Hf2Ni2AlAs in I-42d, +1% uniaxial strain along [001] by PBEsol (remark: doubtful) → me* 0.48 m_e
MoCs3O3H3 in R3, no. 146 by r2SCAN → me* 1.17 m_e
α-cristobalite silicon(IV) oxide in P4_12_12, no. 92, +3% shear, axes [001] and [110] by r2SCAN → me* 0.53 m_e; vs lab value: SiO2 (amorphous): electron mass 0.5 m_e (film, tunnelling effective mass, thermally grown thin oxide, Fowler-Nordheim tunnelling)
SnCdSi2O6 in R-3, no. 148 by HSE06 → me* 1.01 m_e
Ca3GeO5 in P-43m, no. 215, (001) plane strained biaxially by -0.5% by PBEsol → me* 0.42 m_e
YbTlF3 in Pm-3m, no. 221 by r2SCAN → me* 0.45 m_e
caesium manganese bromide in P6_3/mmc, no. 194, (0001)-plane biaxial strain: +2%, cell clamped out of plane by PBEsol (remark: not the ground state) → me* 1.42 m_e
Pb4Sb6S13 in P1, no. 1 by HSE06 → me* 0.35 m_e
ordered Al0.5Ga0.5PTe2Se2 in P1, no. 1, uniaxial strain ε = +0.5% along [100] by PBEsol → me* 0.63 m_e
ordered CdS0.6Te0.4 in Imm2, no. 44, (010) plane strained biaxially by +1.5% by PBEsol (remark: doubtful: the gap is so narrow that the bands may be inverted) → me* 0.06 m_e
ordered Na0.5K0.5InO in Cm, no. 8 by r2SCAN → me* 0.42 m_e
T-yttrium orthoniobate, (001) plane strained biaxially by -2% by PBEsol → me* 2.21 m_e
ZnLiNaS2 in P3m1, no. 156, (0001) plane strained biaxially by +1.5% by TASK → me* 0.29 m_e
Ga2Se2Te in I4_1md, no. 109, (001) plane strained biaxially by +0.75% by r2SCAN → me* 0.42 m_e
C2H7N3O2 in P-1, no. 2, (010) plane strained biaxially by +2.4% by r2SCAN+D3(BJ) → me* 3.27 m_e
Y2Li2SiS6 in Cc, no. 9 by SOGGA → me* 1.18 m_e
BaNiF6 in R-3m, +4.5% biaxial strain in the (0001) plane, other dimensions held by AM05 (remark: doubtful) → me* 2.63 m_e
ZnBa3As2O in P4/mmm, no. 123, under an applied pressure of 1 GPa by r2SCAN → me* 0.47 m_e
HfTiS4 in I-4 by PBEsol → me* 1.23 m_e
ordered MgSe0.5S0.5 in P-4m2, no. 115, uniaxial strain ε = -1% along [100] by r2SCAN → me* 0.27 m_e
COTe in R3m, no. 160, under an applied pressure of 0.5 GPa by r2SCAN → me* 1.07 m_e
cubic BaZrO3 in Pm-3m by GLLB-SC → me* 0.58 m_e
CuC6F5 in Cmcm, no. 63 by r2SCAN+D3(BJ) → me* 1.46 m_e
ordered NaTa0.25Nb0.75N2 in P-4, no. 81 by r2SCAN → me* 0.65 m_e
ordered Mg0.2Cd0.4Zn0.4O in P1, no. 1, (001)-plane biaxial strain: -3%, cell clamped out of plane by r2SCAN → me* 0.20 m_e
Ga2ZnCu2S5 in Cm, no. 8 by PBEsol → me* 0.13 m_e
ZnBeSe2 in Cm, no. 8, +1.6% axial strain along [010] at fixed cross-section by r2SCAN → me* 0.19 m_e
C6H9N5Pd in P-1, no. 2 by TASK (remark: doubtful) → me* 6.05 m_e
Mg2SnS4 in Cmc21 by MVS → me* 0.49 m_e
In2BiYO6 in P-6m2, no. 187 by PBEsol → me* 0.47 m_e
indium trichloride, nanosheet by GLLB-SC → me* 1.01 m_e
hydrogen chloride in Pnma, no. 62, under an applied pressure of 3 GPa by LDA → me* 0.59 m_e